Within TASK, a neutral H vacancy (site 3 of 3) in BaH4O3 (space group Pmc21) (32-atom cell) (remark: doubtful) is found to have a theoretical widest gap near the Fermi level of 5.071 eV. Within rev-vdW-DF2, Br₂Pb₂S (space group Cmcm) is found to have a formation energy of -0.93 eV/atom. IrLa₃Ni₂Sn₃ (space group P6̄2m) was studied in DFT-r2SCAN, where its theoretical band gap equals 0.00 eV. Cl_Se in a sheet of gallium selenide (1 out of 18) was studied in DFT-r2SCAN (remark: doubtful), where its work function equals 3.63 eV. The (112̄0) facet of LaSiZn (space group P6₃/mmc) (4.2 Å thick) was studied in BLYP, where its density of states within about 0.2 eV of the Fermi level equals 0.964 states/eV per atom. Within PBEsol+DMFT, ScZrIrCo (space group F-43m) is found to have a largest lasting moment of a d shell in the paramagnet of 0.656 μB, a largest instantaneous moment of a d shell of 1.518 μB and a mass enhancement of the quasiparticles of 1.875. Within HSEsol, the (112̄0) facet of CdIn₄SSb₄ (space group R3m) (6.8 Å thick) is found to have an electron affinity of 4.22 eV. Within optPBE-vdW, neutral Cu_Zr in CuGaGeZr (space group P4/nmm) (32-atom simulation cell, with respect to the elemental phases) (remark: doubtful: it includes the strain energy of another functional's geometry) is found to have a formation energy of 2.59 eV. Within DFT-r2SCAN, neutral Sr_Cs (14-fold site) in AsCs₂SbSr₂ (space group P4mm) (24-atom simulation cell, with respect to the elemental phases) is found to have a formation energy of 1.11 eV. Within DFT (LDA), Cu substituting for Rh in NbRh3 (space group Pm-3m) (8.33% Cu) is found to have a density of states within about 0.4 eV of the Fermi level of 0.653 states/eV per atom. Within DD-RSH-CAM, neutral Sᵢ in Cd₂S₃SeZn₂ (space group Fmm2) (supercell of 32 atoms) is found to have a theoretical widest gap near the Fermi level of 2.536 eV and a theoretical gap between filled and empty levels of 2.536 eV. CoFe₂Rh₆Ti₃ (space group C2/m) was studied in DFT-PBEsol, where its magnetic moment equals 0.37 μB/atom. Li₇NaO₈ (space group Imm2) was studied in DD-r2SCANH, where its theoretical band gap equals 7.85 eV. A neutral C interstitial in Ir5Co4 (space group I4/mmm) (27-atom cell) was studied in DFT-HSE06 (remark: not the ground state), where its net spin moment of the cell equals 26.38 μB and its largest spin moment on one atom equals 2.160 μB. Within DFT-HSE06, Sc_Ag (site 2 of 2) in 4H hexagonal silver (1 out of 36) (remark: doubtful: the k-mesh, or the interpolation on it, may be too coarse) is found to have a density of states within about 0.4 eV of the Fermi level of 0.243 states/eV per atom. GaNi₆Ti (space group P4/mmm) was studied in r2SCAN+rVV10, where its theoretical band gap equals 0.00 eV.